Calculated properties

compound, system, method, remark, result
amorphous HfO2 with 6.7 OH per 100 Å² of surface, "reaction Hf(NMe2)4 → HfC8H24N4(H)* (in which the surface's O-H bond parts, with what it took from the surface in brackets; Hf(NMe2)4 = tetrakis(dimethylamido)hafnium) at a full inhibitor layer of 1,2-ethanedithiol (bound by ethanedithiol + OH* → C2H5S2* + H2O; 3.3 per nm²), less one molecule per cell,, 1.19 nm² surface unit cell", HSE06-D3(BJ)//r2SCAN+rVV10, not checked against measurements; one patch of a glass that a learned potential made, "reaction energy with the products still adsorbed, referenced to the separated reactants -1.86 eV"
clean TiN(100), "reaction MoCl5 → MoCl4* + Cl* at a full inhibitor layer of methanesulfonic acid (bound by MeSO3H → CH3SO3* + ½ H2; 5.6 per nm²), less one molecule per cell,, A = 1.78 nm², P = 10 Pa", transition-state theory on optB88-vdW//r2SCAN+rVV10, "not checked against measurements; each molecule is taken to wait as the bound ion; from a constrained structure, not a true saddle; with estimated vibrations", log10(k_−1/s⁻¹) for the reverse step at 400 °C 8.0